Computed values

[r²SCAN+rVV10//rev-vdW-DF2] CH3NC(CH)O* on Ru(10-11) (remark: the same calculation in rev-vdW-DF2 missed its lab check): formation energy relative to CH4(g), H2O(g), NH3(g) and H2(g) = 2.74 eV
[ωB97M-V/SMD//B3LYP-D4 with no outer waters] aqueous [RuF5(H2O)]⁻, octahedral, triplet: minimum ruthenium–fluorine Wiberg bond index = 0.47, greatest Wiberg index W(Ru–F) = 0.59, WBI(Ru–OH₂) = 0.33
[r²SCAN on r²SCAN+rVV10 geometries] a free-standing (001) film of 12 cation layers cut from rutile (P42/mnm) TiO2, bare (remark: not checked against measurements; these methods wrongly put other TiO2 phases below rutile): relative energy E_rel (bulk P42/mnm rutile = 0) = 317.9 meV per cation
[r2SCAN meta-GGA] antipolar orthorhombic (Pbca) HfO2 with La on 3.12% of the cation sites, Gd on 3.12% of the cation sites and compensating vacancies on 1.56% of the O sites, stress-free, one quasi-random Hf30LaGdO63 cell (remark: not checked against measurements): total energy relative to the ferroelectric orthorhombic phase (Pca21) = -14.4 meV per formula unit
[r²SCAN+rVV10] Br atom adsorbed on bare NiAl(110), adsorbate surface density 1.08 × 10¹⁸ m⁻² (remark: this method missed its lab check): adsorbate binding energy Eb (more negative = stronger binding) = -3.09 eV, ΔE_ads relative to ½ Br2(g) = -1.92 eV
[HSE06 (partly with r²SCAN force constants) + T-matrix and Boltzmann transport] magnesium monoxide, Mg-site Ag (AgMg), defect charge -1, concentration 1e20 cm⁻³, carrier-phonon scattering not included (remark: the same calculation in r2SCAN missed its lab check on dopants that give free carriers; the defect's scattering is probably a little low): ⟨τph-def⁻¹⟩ at 2 THz (IFC perturbation only) = 0.25 ns⁻¹, ⟨τph-def⁻¹⟩ at 3 THz (IFC perturbation only) = 1.3 ns⁻¹, ⟨τph-def⁻¹⟩ at 4 THz (IFC perturbation only) = 4.9 ns⁻¹, ⟨τph-def⁻¹⟩ at 6 THz (IFC perturbation only) = 93 ns⁻¹, ⟨τph-def⁻¹⟩ at 8 THz (IFC perturbation only) = 110 ns⁻¹, ⟨τph-def⁻¹⟩ at 12 THz (IFC perturbation only) = 170 ns⁻¹
[HSE06+rVV10 on r²SCAN+rVV10 geometries] lone gold adatom on suspended monolayer 1H-MoS2 with one Mo vacancy and its entire first S coordination shell of six atoms also vacant (remark: the same calculation in r2SCAN+rVV10 missed its lab check; the empty opening is metastable): depth of the deepest binding site below the free-atom energy (positive if bound) = 5.62 eV, energy change from an adatom on the pristine sheet to the most stable site = -4.82 eV
[r²SCAN + T-matrix and Boltzmann transport] gallium mononitride, interstitial Si (Si_i), defect charge +4, concentration 1e20 cm⁻³, carrier-phonon scattering not included (remark: this method missed its lab check on dopants that give free carriers; the defect's scattering is probably a little low): κL (⊥ c, 300 K) = 84.1 W/(m K), κph(300 K) along c = 69.7 W/(m K)
[r²SCAN-D4//ωB97X-D3(BJ)] gas-phase dissociative ionization e⁻ + HfCl4(thf) → HfCl4 + THF⁺ + 2 e⁻, thf: tetrahydrofuran (remark: not checked against measurements): thermodynamic threshold (T = 0 K) = 9.84 eV
[r2SCAN meta-GGA] amorphous InGaZnO4 (cooled at 270 K/ps), In atom (bonded to 5 O and 1 H; to 6 O without the defect; 2.13 Å from the defect) at an O vacancy holding one H (charge +1; as H on metal; the missing O was bonded to 1 In, 1 Ga and 1 Zn; nearest metals Ga at 1.8 Å, Zn at 1.9 Å, In at 2.2 Å, Zn at 3.2 Å and Ga at 3.2 Å) (remark: such values missed their lab check, which had only other elements; a learned potential made the glass): quadrupole coupling constant C_Q of ¹¹⁵In = 203 MHz, ηQ = 0.26
[BEEF-vdW on rev-vdW-DF2 geometries] bare monoclinic HfO2(-111), ordered monolayer of the thiol C8H18S (R-SH → RS* + H*, R = octyl, H* on a surface anion), 2.29 molecules per nm², 1 per cell (remark: this kind of calculation missed its lab check; such changes were mostly too negative): coating-induced vacuum level shift without band bending = -0.81 eV
[r²SCAN+rVV10] CO2 adsorbed on bare TiN(111), ending in Ti, coverage 1.08 per nm², intact (remark: the slab's magnetism is unchecked; the slab's magnetism is probably much exaggerated; at best metastable, as a reacted form is lower in r2SCAN+rVV10): shortest adsorbate–surface O–Ti distance = 2.15 angstrom, shortest adsorbate–surface C–Ti distance = 2.12 angstrom, largest-magnitude change in C-O bond length on adsorption (signed) = 0.210 angstrom
[r²SCAN with semicore states] amorphous mixed oxide of indium, gallium and zinc in the atomic proportions 4:2:3, O atom (bonded to 2 In and 1 Ga at 1.79 to 2.19 Å), defect-free, melt-quenched sample 6 (remark: such values missed their lab check; a learned potential made the glass): ¹⁷O NMR quadrupolar coupling parameter C_Q = -4.35 MHz
[ωB97M-V/SMD//B3LYP-D4 with no outer waters] C2H2N3⁻ in water, singlet; ligand, in any protonation state: 1,2,3-triazole: orbital energy of the HOMO = -8.649 eV, ε_LUMO (orbital may be diffuse) = 1.586 eV, implicit solvation energy = -267.9 kJ mol⁻¹, μ about the COM = 5.22 D
[transition-state theory on r²SCAN+rVV10] Cu2O(100) with 5.6 bridging OH per nm² (a model of copper's native oxide), Mo(C6H6)2 adsorbed, 1.43 nm² cell (remark: not checked against measurements; a structure isn't fully relaxed): activation energy for molecular desorption from the Arrhenius equation at 250 °C = 0.87 eV, log10 A (s⁻¹), molecular desorption, 250 °C = 16.6, log10[k_des,mol (s⁻¹)] at 150 °C = 6.2, log10[k_des,mol (s⁻¹)] at 250 °C = 8.2, log10[k_des,mol (s⁻¹)] at 350 °C = 9.5, log10[k_des,mol (s⁻¹)] at 450 °C = 10.5
[r²SCAN+rVV10] Hf0.5Zr0.5O2, polar orthorhombic phase (Pca21), (001) layer, -3% biaxial strain, one quasi-random Hf16Zr16O64 structure, lowest polarization-inversion path found with no constraint on the path, 32 formula units: volume per cation site at the transition state = 32.31 Å³, calculated band gap (at the transition state) = 4.55 eV
[ωB97M-V/C-PCM//B3LYP-D4] aqueous-phase F⁻ attack that cleaves the Si–N bond of the SiN_x model cluster Si(OH)3-NHSiF3, 3 additional explicit water molecules, 1 M etchant, associative mechanism (remark: this method missed its lab check; the change with temperature is unreliable; ωB97M-V's Si-N barriers are far below those from measured etch rates): log10 k (Eyring, per bond, k in s⁻¹, 80 °C, 1 M etchant) = 1.7
[HISS + transition-state theory with a kT/h prefactor] an O vacancy near the interface of amorphous HfO2 on amorphous SiO2, 1.2 Å into the amorphous HfO2 from interface 1, total charge +1, reaction: H in the O vacancy → the vacancy + H on a nearby anion (remark: one path at one site in one model; not checked against measurements): base-10 logarithm of the zero-point-corrected forward rate in s⁻¹ at 125 °C = -27.8, base-10 logarithm of the zero-point-corrected forward rate in s⁻¹ at 400 °C = -10.9
[HSE06 on r²SCAN+rVV10 geometries] T-phase (P42/nmc) Hf0.5Zr0.5O2 (001) film with 7 layers of metal ions and vacuum on both sides, hkl relative to a 3.6 Å × 3.6 Å × 5.2 Å cell, alternating Hf and Zr cation planes, unpassivated (remark: this method missed its lab check; the k-mesh can miss a band edge): ionisation energy from the bulk band edge (mean of both faces) = 8.96 eV
[PBE0-D3(BJ)] gaseous Ag(hfac)(OH2), hfac: hexafluoroacetylacetonato: shortest center-to-ligand Ag-O distance = 2.149 angstrom, longest silver-oxygen distance from centre to ligand = 2.390 angstrom, IAO partial charge of the central Ag atom = 0.73 e, q_Bader(Ag), central atom = 0.72 e
[DD-RSH-CAM] BN (space group F-43m), interstitial Cu (remark: a lower state may be missing; less sure for a partly filled d or f shell; this method missed its lab check): E(2+/+) - E_VBM = 1.26 eV, E_CBM - E(2+/+) = 5.28 eV
[rev-vdW-DF2] CH3NC(CH3)O* on Ni(111): shortest N-Ni distance (adsorbate N, surface Ni) = 1.92 angstrom, shortest O-Ni distance (adsorbate O, surface Ni) = 1.91 angstrom, r_max(C–N), adsorbate-internal bonds = 1.47 angstrom, C–C bond length in the adsorbate = 1.51 angstrom, internal C-O bond length of the adsorbate = 1.29 angstrom
[CCSD(T)//ωB97X-D3(BJ)] the gas-phase dissociative ionization e⁻ + GaMe(OEt) → Ga(OEt)⁺ + CH3 + 2 e⁻ (remark: not checked against measurements): thermodynamic threshold (T = 0 K) = 9.90 eV
[r²SCAN+rVV10] Sn-doped rutile TiO2 (1 Sn replacing Ti in 8 formula units), commensurately strained (101) thin film on SnO2, film space group P1, in the ideal rutile frame (remark: not checked against measurements; for one orientation of the dopants): cell parameter a = 4.746 angstrom, b-axis length = 4.747 angstrom, cell parameter along the c axis = 2.963 angstrom, volume per formula unit = 33.33 Å³, maximum angular distortion of the unit cell from 90° = 3.0 deg